We ran HSE06+D3 on Ca3SnTe2Br4 (space group R3m) and found that its computed band gap is 2.26 eV. When RuBO3 (space group R-3c) is calculated with HSE06, the computed band gap is 2.30 eV.